First-principles data

At the finite-field PBEsol level, those unreacted Si-H bonds that were held in place (14 per cell) around the step H* + H* → H2(g) (with one atom from each of two neighbouring top atoms that aren't dimerised (SiH-H and GeH-H); each site atom also has an outer H) on H-covered Si(001)-2×1 (2.4 nm² cell) (remark: not checked against measurements; each bond is taken as a local mode) shows a total infrared stretching intensity before the reaction step, polarised perpendicular to the surface of 182 km/mol.
According to finite-field PBEsol, those unreacted O-H bonds that were held in place (2 per cell) around the step O-H* + O-Si(nPr)Cl2* → (O)2Si(nPr)Cl* + HCl (earlier: Si(nPr)Cl3 binds at O-H and loses Cl as HCl) on amorphous SiO₂ with a surface OH density of 4.1 nm⁻² (lateral cell size 1.5 nm²) (remark: not checked against measurements; one small patch, and a learned potential made the glass; each bond is taken as a local mode) has a total infrared stretching intensity before the reaction step, polarised perpendicular to the surface of 15 km/mol.
According to finite-field PBEsol, those unreacted N-H bonds that were held in place (19 per cell) around the step N-H* + Si(nPr)Cl3 → N-Si(nPr)Cl2* + HCl on (0001) face of beta-Si₃N₄ carrying 6.0 NH₂ sites and 6.0 NH sites per nm² (lateral cell size 1.5 nm²) (remark: not checked against measurements; the product may have lower forms; each bond is taken as a local mode) has a post-reaction IR intensity summed over their stretching modes, with the field perpendicular to the surface of 161 km/mol.
According to finite-field PBEsol, those unreacted Ge-H bonds that were held in place (4 per cell) around the step Si-H* + SiMe3(NMe2) → Si-SiMe3* + HNMe2 on Si₀.₅Ge₀.₅(100)-(2×1) with the single dangling bond of every dimer atom passivated by H (lateral cell size 1.2 nm²) (remark: not checked against measurements; one random arrangement of the alloy; the product may have lower forms; each bond is taken as a local mode) has a post-reaction IR intensity summed over their stretching modes, with the field perpendicular to the surface of 84 km/mol.